hexagonal silver fluoride in P63/mmc | PBEsol | density 6.028 g/cm³ | mean distance to the nearest neighbour 2.365 Å | lattice constant a 4.096 Å | lattice constant c 4.811 Å | mean distance from the Ag site to its 4 nearest neighbours 2.375 Å; vs lab value: AgF (rock salt (B1), Fm-3m): density 7.076 g/cm³
cubic PbHfSrBaO6 in F-43m | PBE | density 7.702 g/cm³ | mean distance to the nearest neighbour 2.267 Å | lattice constant a 8.478 Å | mean distance from the Pb site to its 6 nearest neighbours 2.166 Å
WPtSe2Te2 in P3m1 | rev-vdW-DF2 | density 9.077 g/cm³ | mean distance to the nearest neighbour 2.613 Å | lattice constant a 3.694 Å | mean distance from the W site to its 6 nearest neighbours 2.685 Å
PbCd3Se4 in R3m | PBE | density 5.538 g/cm³ | mean distance to the nearest neighbour 2.721 Å | lattice constant a 4.420 Å | lattice constant c 45.73 Å | mean distance from the Se site to its first shell of neighbours 2.740 Å